Simulation summary

Within r²SCAN, an O atom (bonded to 3 In and 1 Ga; 1.79 Å from the defect) at an O vacancy (charge +2; the missing O was bonded to 4 In; nearest metals In at 2.1 Å, In at 2.2 Å, In at 2.4 Å, In at 2.7 Å and In at 3.2 Å) in amorphous In-Ga oxide (In:Ga = 2:1) (remark: not checked against measurements; a learned potential made the glass; without the cell's charged background, about 0.2 eV higher per unit of positive charge; with the core hole its sign may differ) is found to have an O 1s binding energy shift without final-state effects, relative to the O average in the defect-free film of 0.36 eV and an initial-state O 1s core-level shift (CLS) from the same atom's binding energy in the pristine structure of 0.54 eV. An O atom (neighbours Ga at 1.81 Å (which has 4 O), Ga at 1.82 Å (4 O), Zn at 2.07 Å (4 O); 3.41 Å from the defect) at an O vacancy (charge 0; the missing O was bonded to 2 Ga and 1 Zn; nearest metals Ga at 1.2 Å, Ga at 1.6 Å, Zn at 2.5 Å, Ga at 3.1 Å and Ga at 3.3 Å) in amorphous GaZnO_x (Ga/Zn = 5/1) was studied in r²SCAN (remark: not checked against measurements; a learned potential made the glass; with the core hole its sign may differ), where its O 1s binding energy shift without final-state effects, relative to the O average in the defect-free film equals -0.39 eV and its initial-state O 1s core-level shift (CLS) from the same atom's binding energy in the pristine structure equals -0.30 eV. Within r²SCAN, an O atom (bonded to 2 In and 1 Ga; 2.63 Å from the defect) at an O vacancy holding one H (charge +1; as H on metal; the missing O was bonded to 3 In and 1 Zn; nearest metals In at 2.0 Å, Zn at 2.3 Å, In at 2.4 Å, In at 2.5 Å and Zn at 2.8 Å) in amorphous phase of In-Ga-Zn-O with 2:1:3 cation stoichiometry (remark: not checked against measurements; a learned potential made the glass; without the cell's charged background, about 0.2 eV higher per unit of positive charge; with the core hole its sign may differ) is found to have an O 1s binding energy shift without final-state effects, relative to the O average in the defect-free film of 0.08 eV and an initial-state O 1s core-level shift (CLS) from the same atom's binding energy in the pristine structure of 0.03 eV. Within r²SCAN, an O atom (bonded to 1 Ga and 3 Zn; 2.75 Å from the defect) at an O vacancy (charge 0; the missing O was bonded to 1 Ga and 2 Zn; nearest metals Ga at 1.5 Å, Zn at 1.5 Å, Zn at 2.2 Å, Zn at 3.2 Å and Zn at 3.6 Å) in amorphous Ga-Zn oxide (Ga:Zn = 1:5) (remark: not checked against measurements; a learned potential made the glass; with the core hole its sign may differ) is found to have an O 1s binding energy shift without final-state effects, relative to the O average in the defect-free film of 0.19 eV and an initial-state O 1s core-level shift (CLS) from the same atom's binding energy in the pristine structure of -0.04 eV. An O atom (bonded to 1 Ga and 2 Zn; 1.63 Å from the defect) at interstitial H (charge +1; as a hydroxyl; nearest metals Ga at 2.3 Å, Zn at 2.4 Å, Zn at 2.5 Å, Zn at 2.7 Å and Ga at 2.9 Å) in amorphous In-Ga-Zn oxide (In:Ga:Zn = 1:3:2) was studied in r²SCAN (remark: not checked against measurements; a learned potential made the glass; includes a lasting rearrangement of the glass; without the cell's charged background, about 0.2 eV higher per unit of positive charge; with the core hole its sign may differ), where its O 1s binding energy shift without final-state effects, relative to the O average in the defect-free film equals 0.29 eV and its initial-state O 1s core-level shift (CLS) from the same atom's binding energy in the pristine structure equals -0.01 eV. Within r²SCAN, an O atom (bonded to 2 In, 1 Ga and 1 Zn; to 1 In, 1 Ga and 1 Zn without the defect; 3.23 Å from the defect) at an O vacancy (charge 0; the missing O was bonded to 2 In and 1 Ga; nearest metals Ga at 1.4 Å, In at 2.0 Å, In at 2.0 Å, Ga at 3.1 Å and Zn at 3.1 Å) in low-density amorphous InGaZnO4 (4.75 g/cm³) (remark: not checked against measurements; a learned potential made the glass; with the core hole its sign may differ) is found to have an O 1s binding energy shift without final-state effects, relative to the O average in the defect-free film of 0.05 eV and an initial-state O 1s core-level shift (CLS) from the same atom's binding energy in the pristine structure of -0.16 eV. Within r²SCAN, an O vacancy holding two H (charge +2) in amorphous InZnO_x (In/Zn = 1/3) (remark: not checked against measurements; a learned potential made the glass; without the cell's charged background, about 0.2 eV higher per unit of positive charge; with the core hole its sign may differ) is found to have an average over 7 defect sites of the mean initial-state O 1s core-level binding-energy shift of non-hydroxyl O atoms within 4 Å of the defect, relative to the same atoms without the defect of 0.14 eV, an initial-state ΔEB(O 1s) (mean for non-hydroxyl O within 4 Å of the defect, referenced to the same atoms in the defect-free cell, lowest of 7 sites) of 0.06 eV and a defect-induced change in the average initial-state 1s binding energy of the same non-hydroxyl oxygen atoms within 4 Å of the defect (maximum across 7 sites) of 0.21 eV. An O atom (bonded to 2 In and 2 Zn; 2.51 Å from the defect) at interstitial H (charge -1; as H on metal; nearest metals Zn at 1.8 Å, In at 1.9 Å, Ga at 2.6 Å, Ga at 3.0 Å and In at 3.0 Å) in amorphous phase of In-Ga-Zn-O with 3:2:1 cation stoichiometry was studied in r²SCAN (remark: not checked against measurements; a learned potential made the glass; usually not the lowest form at this charge; without the cell's charged background, about 0.2 eV higher per unit of positive charge; with the core hole its sign may differ), where its O 1s binding energy shift without final-state effects, relative to the O average in the defect-free film equals -0.62 eV and its initial-state O 1s core-level shift (CLS) from the same atom's binding energy in the pristine structure equals -0.31 eV.